CaMg3Ta2N6 (space group P1) was studied in GGA-PBEsol, where its formation energy from the elements equals -1.16 eV/atom.

Ru2LaGe2N (space group Fmmm) was studied in HSE06, where its volume per atom equals 17.3 Å³ per atom.

BeCd2SSe2 (space group P3m1) was studied in MACE-MPA-0 (machine-learned potential), where its softest optical mode frequency at q = 0 (negative if unstable) equals 28.06 1/cm.

ZrHfSbP (space group R3m) was studied in PET-OMat-S (machine-learned potential), where its formation energy from the elements equals -1.01 eV/atom.

Within r²SCAN, Ni2Al3 (space group Immm) (biaxial ε∥ = -2%, (100) plane) is found to have a density of states N(E) averaged over approximately EF ± 0.2 eV of 0.404 states/eV per atom, a strain energy of 8.601 meV per atom and a mean biaxial stress (tension positive) of -5.406 GPa.

GeC (space group R-3m) (biaxial ε∥ = -1.5%, (10-10) plane) was studied in PBEsol on HSE06 bands + SOC (remark: doubtful), where its electron mobility (directional average, 300 K) equals 478.3 cm²/(V s), its mean electron mobility in the plane of strain at 300 K equals 513.6 cm²/(V s), its hole mobility μh at 300 K (averaged over directions) equals 822.5 cm²/(V s), its average hole mobility in the strained plane at 300 K equals 966.2 cm²/(V s) and its component of the hole mobility tensor normal to the strained plane at 300 K equals 535.1 cm²/(V s).

Within GGA-PBEsol, Rh6TiHf (space group P4/mmm) is found to have a single-crystal elastic constant C33 of 364.1 GPa, a single-crystal elastic constant C44 of 176.3 GPa, a ν_VRH of 0.278, a polycrystalline P-wave velocity of 5.904 km s⁻¹, a vt (polycrystal) of 3.276 km s⁻¹ and an elastic-constant Debye temperature TD of 448.0 K.

K3F2Br (space group Immm) (+4.5% uniaxial strain along [100], other dimensions held) was studied in r²SCAN, where its low-frequency dielectric constant equals 6.0.

Within GGA-PBEsol, PdRb2H6 (space group Fm-3m) is found to have an effective mass of electrons of 0.71 m0.

Within r²SCAN, NbInO3 (space group R3m) (remark: without LO-TO splitting) is found to have a top zone-centre optical mode of 606 1/cm.

PbCu2STeSe (space group P21) was studied in PET-MAD-S 1.6 (machine-learned potential), where its softest optical mode frequency at q = 0 (negative if unstable) equals 20.07 1/cm.

Within PET-OMAD-S (machine-learned potential), AgAu5 (space group P-62m) (+1.5% [0001]/[11-20] shear strain) (remark: without LO-TO splitting) is found to have a top zone-centre optical mode of 150 1/cm.